Calculated properties

A neutral Cu interstitial in Y2O2Se (P-3m1) (30-atom cell, from the pure elements) was studied in PBE, where its energy of formation equals 3.04 eV.
ordered InSe₀.₅S₀.₅ (P6₃mc) was studied in HSE06@PBE, where its calculated energy gap equals 1.22 eV.
Li₁₅Si₄ (I4̄3d) was studied in PBE+D4 (remark: doubtful), where its electronic density of states near the Fermi level (within about 0.4 eV) equals 0.245 states/eV per atom.
ordered HgS₀.₅Se₀.₅ (P3m1) was studied in PET-OMAD-S (machine-learned potential), where its mean atomic volume equals 27.0 Å³/atom.
Within PBEsol, a (001) thin film of MoPt₂ (t ≈ 12 Å, outermost Pt atoms replaced with Ag) is found to have a work function φ of 4.73 eV.
Within PBE, the (112̄0) facet of ordered PbSe₀.₅Te₀.₅ (R3̄m) (6.8 Å slab) is found to have a surface formation energy of 0.45 J/m2.
Within r2SCAN, the (112̄0) facet of ordered ZnS₀.₇₅Te₀.₂₅ (P3m1) (7.8 Å slab) is found to have a VBM depth below vacuum of 5.75 eV.
Within r2SCAN, Na₂CuAgCo₄O₈ (P1̄) (remark: doubtful) is found to have a directionally averaged hole effective mass (harmonic mean) of 2.740 m_e.
A nanosheet of α-lead monoxide (P4/nmm) (2-layer-thick film) was studied in HSE06@PBE, where its calculated energy gap equals 2.86 eV. As measured, bulk PbO (tetragonal, P4/nmm) has a band gap of 1.9 eV (indirect).
Within r2SCAN, the (1 1 0) facet of silicon (C2/m) (6.5 Å slab, dangling bonds saturated with H) is found to have a VBM depth below vacuum of 5.37 eV.
A neutral C-on-N antisite (next to 6 Mo) in TiMoCN (P3m1) (32-atom cell, from the pure elements) was studied in PET-OMat-S (machine-learned potential), where its energy of formation equals 0.88 eV.
Within PET-OMat-S (machine-learned potential), the (0 1 0) facet of MnNiP (Pnma) (3.4 Å slab) is found to have a surface formation energy of 1.68 J/m2.
Within MACE-MPA-0 (machine-learned potential), the neutral W self-interstitial (Wᵢ) in ordered W₀.₅Mo₀.₅S₂ (P3̄m1) (pure-element reservoirs, 36-atom supercell) (remark: doubtful: it includes the strain energy of another functional's geometry) is found to have an energy of formation of 4.32 eV.
ordered HfS₁.₂₅Se₀.₇₅ (Cm) was studied in HSE06@PBE, where its calculated direct gap E_g,dir equals 1.652 eV.
The neutral Al self-interstitial (Alᵢ) in ordered Sc₀.₅Al₀.₅N (R3m) (pure-element reservoirs, 28-atom supercell) was studied in SCAN (remark: doubtful: it includes the strain energy of another functional's geometry), where its energy of formation equals 3.27 eV.
Within PBEsol, a substitutional S impurity at the N site (S_{N}) (site 2 of 7) in Y₃Sc₂Al₂N₇ (R3m) (substituted fraction x = 1/21) (remark: doubtful: it includes the strain energy of another functional's geometry) is found to have a substitution energy E_sub of 0.48 eV.